The reaction O-SiMe3* + NH3 → O-H* + SiMe3(NH2) (inhibitor's displacement; following O-H* + SiMe3(NMe2) → O-SiMe3* + HNMe2; the grafted Si is bonded to one O of the surface) on α-cristobalite SiO<sub>2</sub>(101) with single silanols (one OH per surface Si) at 4.9 per nm² (1.63 nm² simulation cell) was studied in transition-state theory on ωB97M-V//r²SCAN+rVV10 (remark: not checked against measurements; a higher saddle may lie on the way), where its log10 k (s⁻¹) for barrier crossing from the adsorbed state, 300 °C equals -3.3 and its log10 k (s⁻¹) for barrier crossing from the adsorbed state, 400 °C equals -1.1.
The reaction Si-H* + WF6 → Si-WF5* + HF (ligand exchange on a hydrogen-ended surface) on Si<sub>0.5</sub>Ge<sub>0.5</sub>(100)-(2×1):H surface (one H per dimer atom) (1.22 nm² simulation cell) was studied in transition-state theory on rev-vdW-DF2//r²SCAN+rVV10 (remark: not checked against measurements; a higher saddle may lie on the way; one random arrangement of the alloy), where its log10 k (s⁻¹) for barrier crossing from the adsorbed state, 300 °C equals -2.7 and its log10 k (s⁻¹) for barrier crossing from the adsorbed state, 400 °C equals -0.5.
The reaction PH2* → PH* + H* (decomposition of an adsorbed fragment; the group's H moves to a surface Si atom that is two bonds from its site) at two neighbouring top atoms (Si-PH2 and bare Si) on 4H-SiC(0001) that is otherwise covered with H (0.98 nm² simulation cell) was studied in transition-state theory on r²SCAN+rVV10 (remark: this method missed its lab check on barriers), where its log₁₀ of the first-order rate constant for barrier crossing at 1100 °C, in s⁻¹ equals 11.6, its log₁₀ of the first-order rate constant for barrier crossing at 1350 °C, in s⁻¹ equals 11.8 and its log₁₀ of the first-order rate constant for barrier crossing at 1600 °C, in s⁻¹ equals 11.9.
Within transition-state theory on RPBE//r²SCAN+rVV10, the reaction HfCl3* → HfCl2* + Cl* (further dissociation; following HfCl4 → HfCl3* + Cl*; the grafted Hf is bonded to one N of the surface) on bare TiN(100) (1.16 nm² cell) (remark: not checked against measurements; a lower path may exist; its electronic state is in doubt) is found to have a log₁₀ of the first-order rate constant for barrier crossing at 100 °C, in s⁻¹ of -3.6, a log₁₀ of the first-order rate constant for barrier crossing at 200 °C, in s⁻¹ of -0.2, a log₁₀ of the first-order rate constant for barrier crossing at 300 °C, in s⁻¹ of 2.0 and a log₁₀ of the first-order rate constant for barrier crossing at 400 °C, in s⁻¹ of 3.5.